{"compound": "tetragonal B2PAs", "space_group": "I-42d", "method": "PET-OMat-S+D3(BJ) (machine-learned potential)", "V/N [Å3/atom]": 12.4}
{"compound": "rhombohedral ScCu2Ga4", "space_group": "R-3m", "method": "r²SCAN", "theoretical density [g/cm^3]": 6.795, "average nearest-neighbor distance [Å]": 2.518, "lattice parameter a [Å]": 4.160, "cell parameter along the c axis [Å]": 22.06, "mean Cu-site bond distance (CN = 11) [Å]": 2.749}
{"compound": "monoclinic CaMnSe2O8", "space_group": "C2/m", "system": "in the unit cell of CaMnS2O8", "method": "r2SCAN0", "largest single-site spin moment (m_max) [μ_B]": 4.435}
{"compound": "Mg2Zn4S5Se", "space_group": "Pmm2", "method": "MACE-MPA-0 (machine-learned potential)", "V/N [Å3/atom]": 17.4}
{"compound": "tetragonal MoRu3Al2", "space_group": "P4/mmm", "method": "r²SCAN", "V/N [Å3/atom]": 13.7}
{"compound": "rhombohedral V4Mo", "space_group": "R-3m", "system": "under 16 GPa", "method": "HSE06", "remark": "doubtful: the k-mesh, or the interpolation on it, may be too coarse; without LO-TO splitting", "ω_max(Γ) [cm-1]": 302}
{"compound": "monoclinic ordered Sn0.25Ge0.75Se2", "space_group": "C2", "method": "r²SCAN", "reciprocal of the direction-averaged inverse hole effective mass [mₑ]": 0.528, "Hill-averaged shear modulus GH [GPa]": 11.44, "Young's modulus (Voigt–Reuss–Hill average) [GPa]": 28.41, "highest zone-center phonon frequency of the computed cell [cm-1]": 295.3, "mixing energy relative to GeSe2 and SnSe2 in the I-42d structure [meV atom⁻¹]": 0.778, "ν (Hill average)": 0.241}
{"compound": "rhombohedral NbMo3S8", "space_group": "R3m", "method": "HSE06+D3(BJ)", "V/N [Å3/atom]": 16.6}
{"compound": "trigonal ordered Mg0.5Hg0.5MoN2", "space_group": "P-3m1", "method": "PET-OMat-S (machine-learned potential)", "elastic constant C11 [GPa]": 346.5, "elastic constant C12 [GPa]": 136.8, "elastic constant C13 [GPa]": 1.61, "elastic constant C33 [GPa]": 172.6, "elastic constant C44 [GPa]": -22.75}
{"compound": "tetragonal ordered K0.5Rb0.5Au", "space_group": "P4/mmm", "method": "PET-OMAD-S (machine-learned potential)", "elastic constant C44 [GPa]": 8.77, "ν (Hill average)": 0.261, "isotropic aggregate VP [km s⁻¹]": 2.028, "isotropic aggregate VS [km s⁻¹]": 1.153, "θD^el [K]": 121.4}
{"compound": "rhombohedral ordered Cd0.25Hg0.25Zn0.5Te", "space_group": "R3m", "method": "HSE06", "calculated band gap [eV]": 1.07}
{"compound": "trigonal VTaNb", "space_group": "P3m1", "system": "in the unit cell of TiTaNb", "method": "LDA (VWN)", "average DOS within approximately ±0.2 eV of the Fermi level [states/eV per atom]": 1.665, "mean Fermi speed [10⁵ m/s]": 2.882}
{"compound": "trigonal trigermanium tetranitride (Ge3N4)", "space_group": "P31c", "system": "[11-20] axis strained uniaxially by +2.4%", "method": "r²SCAN", "remark": "doubtful: two programs disagree under PBEsol", "E(ε) − E(0) [meV atom⁻¹]": 5.675}
{"compound": "SrCaCdAsSb", "space_group": "Cmc21", "system": "+2% uniaxial strain along [100]", "method": "PBEsol", "calculated minimum direct band gap [eV]": 0.597}
{"compound": "cubic ScCu4Al", "space_group": "F-43m", "method": "PBEsol", "V/N [Å3/atom]": 13.5}
{"compound": "orthorhombic VIrRhZn", "space_group": "Imm2", "method": "AM05", "average DOS within approximately ±0.4 eV of the Fermi level [states/eV per atom]": 0.719}
{"compound": "VP2", "space_group": "C2/m", "system": "-0.8% uniaxial strain along [001]", "method": "PET-MAD-S 1.6 (machine-learned potential)", "remark": "without LO-TO splitting", "ω_max(Γ) [cm-1]": 429}
{"compound": "tetragonal Al5P2AsN2", "space_group": "I-4m2", "method": "HISS", "incompressibility [GPa]": 127}
{"compound": "trigonal ZrTiNbN3", "space_group": "P312", "method": "SCAN", "V/N [Å3/atom]": 11.0}
{"compound": "trigonal HfSeTe", "space_group": "P3m1", "system": "[11-20] axis strained uniaxially by +1.2%", "method": "rVV10", "V/N [Å3/atom]": 28.6}
{"compound": "monoclinic MoOBr2I2", "space_group": "C2/m", "system": "(001)-plane biaxial strain: +1.5%, cell clamped out of plane", "method": "rVV10", "remark": "without LO-TO splitting", "ω_max(Γ) [cm-1]": 404}
{"compound": "Cd2Mg5O7", "space_group": "R3m", "method": "MACE-MPA-0 (machine-learned potential)", "V/N [Å3/atom]": 13.5}
{"compound": "rhombohedral SnGeBi2Te5", "space_group": "R3m", "method": "vdW-DF3-opt1", "V/N [Å3/atom]": 32.4}
{"compound": "ScAl4P5", "space_group": "I-4", "method": "SevenNet-l3i5 (machine-learned potential)", "lowest zone-center optical phonon frequency (negative if imaginary) [cm-1]": 117.4}